Computed values

Ga,F-codoped monoclinic ZrO$_{2}$ (P21/c) with Ga on 6.25% of cation sites and F on 3.12% of anion sites, zero stress, one Zr$_{30}$Ga$_{2}$O$_{62}$F$_{2}$ special quasirandom structure (SQS)
functional: HSE06
remark: not checked against measurements
shortest edge of the pseudocubic cell: 5.145 Å
middle edge of the pseudocubic cell: 5.165 Å
longest edge of the pseudocubic cell: 5.341 Å